{"compound": "glassy GeSe2", "system": "reaction Se-Se + HCl → Se-Cl + H-Se of one molecule with one Se-Se bond, at one 2.34 Å bond picked for a low transition state and for a low product, with the attacked Se bonded to 1 Se and 1 Ge, and the leaving Se to 1 Se and 1 Ge at an angle of 101° to the bond", "method": "r2SCAN+rVV10", "remark": "a learned potential made the glass; other bonds change too; the highest of 2 saddles; the attacked bond doesn't fully break; counted from a lower form of the glass", "zero-point energy (ZPE) contribution to the transition state energy, referenced to the isolated molecule and the empty glass [eV]": -0.02}
{"compound": "glassy WO3", "system": "reaction W-O + HBr → W-Br + H-O of one molecule with one W-O bond, at one 1.7 Å bond picked for a low transition state, with the attacked W bonded to 5 O, and the leaving O to 1 W", "method": "r2SCAN+rVV10", "remark": "a learned potential made the glass; its cells are open ones, with large voids; rough, as the saddle's unstable mode wasn't resolved; the attacked bond doesn't fully break", "zero-point energy (ZPE) contribution to the transition state energy, referenced to the isolated molecule and the empty glass [eV]": 0.02}
{"compound": "glassy HfSiO4", "system": "reaction Hf-O + CH3OH → Hf-OCH3 + H-O of one molecule with one Hf-O bond, attack at the Hf of one HfO6 unit, 1.87 Å bond picked for low final-state energy, leaving O shared by 2 Hf with a bridging angle of 149°", "method": "r2SCAN+rVV10", "remark": "a learned potential made the glass; other bonds change too; the attacked bond doesn't fully break", "zero-point energy (ZPE) contribution to the transition state energy, referenced to the isolated molecule and the empty glass [eV]": 0.02, "ZPE(products) − ZPE(free reactant molecule) − ZPE(empty glass) [eV]": 0.10}
{"compound": "(2×1)-reconstructed Si(100) surface with one NH2/H pair on every dimer and all NH2 on the same side of the row", "system": "etch step (*Si)2(*SiH)Si(NH2) + HCl(g) → (*Si)2SiCl(NH2) + *SiH2 (HCl breaking the Si-Si dimer bond), 1.18 nm² surface cell", "method": "r2SCAN+rVV10", "ZPE correction to the transition-state energy relative to the separated reactants [eV]": -0.03, "ZPE correction to the reaction energy (separated reactants → product) [eV]": 0.08}
{"compound": "a-Si:H with 10 at.% H (H12Si108 model)", "system": "reaction Si-H + NH3 → Si-NH2 + H2 of one molecule with one Si-H bond, one 1.5 Å Si–H bond picked for a low transition state, attacked Si bonded to H at 1.50 Å and Si at 2.35, 2.36 and 2.38 Å, leaving H bonded to 1 Si", "method": "r2SCAN+rVV10", "remark": "a learned potential made the glass; other bonds change too; some cells of the glass have a lower form; the highest of 2 saddles; rough, as the saddle's unstable mode wasn't resolved", "zero-point energy (ZPE) contribution to the transition state energy, referenced to the isolated molecule and the empty glass [eV]": 0.10}
{"compound": "β-Si3N4 (0001) slab with 6.0 surface NH2 and 6.0 surface NH per square nanometer", "system": "etch step (*N)2(*NH)Si(NH2) + HF(g) + MeOH(g) → (*N)2(*NH)SiF + CH3OH(g) + NH3(g) (HF replacing NH2, with MeOH as the proton's relay), 1.50 nm² surface cell", "method": "r2SCAN+rVV10", "zero-point energy correction to the transition-state energy, relative to the separated reactants [eV]": 0.21, "zero-point correction to ΔE_r, non-interacting reactants to non-interacting products [eV]": 0.03}
{"compound": "α-cristobalite SiO2(101) with 4.9 single silanols per nm²", "system": "reaction O-Ta(NMe2)4* + O3 → O-Ta(NMe2)3(NMeCH2-OOOH)* (oxidant's insertion; following O-H* + Ta(NMe2)5 → O-Ta(NMe2)4* + HNMe2; the grafted Ta is bonded to one O of the surface), 1.63 nm² cell", "method": "r2SCAN+rVV10", "zero-point energy correction to the transition-state energy relative to the separated reactants [eV]": 0.01, "zero-point energy correction to the reaction energy from the separated reactants to the product [eV]": 0.12}
{"compound": "Si-rich a-SiN:H with 13 at.% H (Si52N56H16 model)", "system": "reaction Si-H + H2 → Si-H + H2 of one molecule with one Si-H bond, representative Si–H bond (1.49 Å) at an Si with 1 H, 1 N and 2 Si neighbours, the leaving H having 1 Si neighbours", "method": "r2SCAN+rVV10", "remark": "the glass is a bond-switching model; other bonds change too", "zero-point energy (ZPE) contribution to the transition state energy, referenced to the isolated molecule and the empty glass [eV]": 0.10}
{"compound": "amorphous La2O3", "system": "reaction La-O + NH3 → La-NH2 + H-O of one molecule with one La-O bond, at one 2.36 Å bond picked as typical, with the attacked La bonded to 6 O, and the leaving O to 4 La at angles of 100°, 120° and 133° to the bond", "method": "r2SCAN+rVV10", "remark": "a learned potential made the glass; other bonds change too; the attacked bond doesn't fully break; a higher saddle may lie on the way", "zero-point energy (ZPE) contribution to the transition state energy, referenced to the isolated molecule and the empty glass [eV]": -0.02}
{"compound": "glassy TiSi2O6", "system": "reaction Si-O + NH3 → Si-NH2 + H-O of one molecule with one Si-O bond, for one representative 1.61 Å Si–O bond, attacked Si coordinated by 4 O, leaving O by 2 Si, Si–O–Si angle 134°", "method": "r2SCAN+rVV10", "remark": "a learned potential made the glass; other bonds change too; the attacked bond doesn't fully break; counted from a lower form of the glass", "zero-point energy (ZPE) contribution to the transition state energy, referenced to the isolated molecule and the empty glass [eV]": 0.05, "ZPE(products) − ZPE(free reactant molecule) − ZPE(empty glass) [eV]": 0.12}
{"compound": "clean GaAs(110)", "system": "reaction PH3(g) → PH2* + H* (dissociative adsorption; PH2 goes to the In atom and H to the As atom) at two bonded surface atoms (bare In and bare As), 1.35 nm² cell", "method": "r2SCAN+rVV10", "zero-point energy correction to the transition-state energy relative to the separated reactants [eV]": -0.05, "zero-point energy correction to the reaction energy from the separated reactants to the product [eV]": 0.02}
{"compound": "glassy Nb2O5", "system": "reaction Nb-O + H2 → Nb-H + H-O of one molecule with one Nb-O bond, for one representative 2 Å Nb–O bond, attacked Nb coordinated by 6 O, leaving O by 2 Nb, Nb–O–Nb angle 163°", "method": "r2SCAN+rVV10", "remark": "a learned potential made the glass; reducing the cations instead may be far more favourable; rough, as the saddle's unstable mode wasn't resolved; the attacked bond doesn't fully break; a higher saddle may lie on the way", "zero-point energy (ZPE) contribution to the transition state energy, referenced to the isolated molecule and the empty glass [eV]": 0.17}